Computed values

B3LYP-D4/C-PCM gives the first transition state in the aqueous cleavage of the Si-O bond of SiF-O at a corner of the cage Si4O6, whose other corners bear H (a cluster model of SiO2) by OH⁻ (3 further explicit waters, etchant at 1 mol/L, associative path; at this point: Si-O forms and H transfer) an internuclear distance of the scissile Si–O bond to the leaving group of 1.641 Å, a magnitude of the unstable-mode frequency of 68 cm^-1, an interatomic distance r(Si-O) for the developing bond of 2.895 Å and an attack angle relative to the bond to the leaving group of 75 deg.
LDA predicts that a rutile TiO2 supercell (16 formula units) containing 1 oxygen vacancy and 2 Al substituting for Ti (lowest arrangement found, (110) film clamped to the lattice of MoO2, space group P1, the ideal rutile cell's axes a ≤ b, single domain at 0 K and fixed strain) (remark: the same calculation in r2SCAN+rVV10 missed its lab check; the rutile cell can't hold a distortion that may lower it; functionals disagree on whether it's polar; for one orientation of the dopants; the cell is polar, so this may be a frozen ferroelectric's response; undoped rutile TiO2 comes out much too soft) has an effective dielectric constant perpendicular to the film plane over a ±1 MV/cm field range of 44.4, an induced polarization along the film normal at E = 1 MV/cm (stiffer bias polarity) of 3.83 μC/cm2 and a volumetric energy storage density (ESD) at 1 MV/cm across the film thickness in the stiffer bias polarity of 1.90 J/cm³.
r²SCAN ΔSCF on r²SCAN+rVV10 geometries gives a surface Si atom (bonded to 2 Si and Ge, and to I of the adsorbate; 0.6 Å below the adsorbate-free surface's top heavy atom) beside reacted SiH2I2 (split into H2ISi (on Ge and Si) and I (on Si)) on clean, dimerized Si0.5Ge0.5(100) with p(2x2) dimer buckling (coverage 0.82 per nm²) (remark: its lab check passed, but had no case like this; one random arrangement of the alloy; other products may be lower) a binding energy Eb of the silicon 2p3/2 level with respect to the vacuum level of the surface without adsorbates (calibrated to one measured line) of 104.86 eV, a Si 2p3/2 binding energy shift relative to the substrate peak of 0.65 eV, a ΔBE_initial(Si 2p3/2) vs. substrate peak of 0.53 eV and a core-hole screening contribution to the Si 2p3/2 BE shift relative to the substrate signal of 0.12 eV.
RPBE//rev-vdW-DF2 predicts that the reaction Rh(EtCp)(chd)* → Rh(cyclo[C(CHCH3)CHCHCHCH])(chd)* + H* on Rh(111) (chd: 1,3-cyclohexadiene) (remark: this method puts whole depositions too far uphill) has a reaction energy relative to isolated adsorbed species, without coadsorbate interactions of -0.86 eV.
r²SCAN-D4//ωB97X-D3(BJ) gives dissociative ionization of gaseous SiBr by electron impact to form Si⁺ + Br + 2 e⁻ (remark: not checked against measurements) a thermochemical threshold at 0 K of 12.14 eV.
B2GP-PLYP-D3(BJ)//ωB97X-D3(BJ) gives the gas-phase dissociation AlH(NEtMe) → AlH + NEtMe (remark: not checked against measurements) an energy required to break the bond at T = 0 K of 2.51 eV.
ωB97M-V//ωB97X-D3(BJ) (ωB97X-V for some structures) predicts that the gas-phase reaction MoCl5 + cyclo[CH2SiH2CH2SiH2] → Mo(CH2SiH2CH2SiH2Cl)Cl4 (second reactant: a molecular model of a carbosilane ring of two Si; surface modeled: a low-k organosilicate) has an Eckart tunnelling correction κ for the highest-energy TS at 100 °C of 1, an Eckart tunnelling correction κ for the highest-energy TS at 200 °C of 1, an Eckart tunnelling correction κ for the highest-energy TS at 300 °C of 1 and an Eckart tunnelling correction κ for the highest-energy TS at 400 °C of 1.
B2GP-PLYP-D3(BJ)//ωB97X-D3(BJ) gives the reaction GeH3(OH)(g) + e⁻ → GeH3(g) + OH⁻(g) (remark: not checked against measurements) a thermochemical threshold at 0 K of 2.51 eV.
HSE06 + one-dimensional multiphonon theory predicts that the point defect Sn_Zn in sphalerite (zinc sulfide) (net spin 1 μB at charge +1 and 0 μB at charge 0) (remark: such values missed their lab check badly, and real capture can be far faster) has a direct multiphonon hole capture cross-section at 300 K, charge state 0 of 1.7e-24 cm², a direct multiphonon hole capture cross-section at 450 K, charge state 0 of 3.5e-22 cm² and a direct multiphonon rate coefficient for hole capture at T = 300 K into the defect with initial charge q = 0 of 1.9e-17 cm³/s.
ωB97M-V/SMD//B3LYP-D4 gives Ge–Si bond oxidation in Ge(SiH3)(OH)2-SiH3 (SiGe cluster model) by aqueous H2O2 (1 further explicit water, etchant at 1 mol/L, multistep oxidation) (remark: this method missed its lab check; ωB97M-V's barriers for Ge and SiGe are far above those from measured etch rates) a gas-phase ΔEel part of the activation Gibbs energy at 25 °C of 10.7 kJ mol⁻¹, a continuum solvation contribution to the Gibbs energy of activation at 25 °C of 26.6 kJ mol⁻¹, a ZPE correction to the activation free energy at 25 °C of 9.1 kJ mol⁻¹, a ΔH_therm contribution to ΔG‡(25 °C) of -3.8 kJ mol⁻¹ and a −TΔS‡ at 25 °C of 56.4 kJ mol⁻¹.
r²SCAN+rVV10 gives the etch step (*O)SiF3 + PF3(g) → *OPF2 + SiF4(g) (PF3 breaking the last Si-O back bond; once the site has reacted with 2 HF) on amorphous SiO2 with 4.1 OH per nm² (at the Si that starts bonded to F at 1.56, F at 1.57, F at 1.57 and O at 1.60 Å, whose 1.60 Å bond breaks, 1.45 nm² cell) (remark: one patch of a glass that a learned potential made; one site of one small amorphous model; the surface is metastable, as it has a lower form) a theoretical energy gap Eg of the thin slab with its surface states prior to the reaction of 6.43 eV, a theoretical band gap of the thin slab at the transition state, including surface states of 4.32 eV and a theoretical HOMO–LUMO gap of the thin slab after the step (including surface states, any gaseous product removed) of 5.25 eV.
B3LYP-D4/C-PCM predicts that the intermediate in the aqueous cleavage of the Si-O bond of Si(OH)3-OAs(OH)2 (a cluster model of arsenic-doped oxide) by F⁻ (3 further explicit waters, etchant at 1 mol/L, associative path; at this point: adduct) has an internuclear distance of the scissile Si–O bond to the leaving group of 1.746 Å, a silicon–fluorine distance in the new bond of 1.766 Å and an angle between the newly formed bond and the leaving-group bond of 179 deg.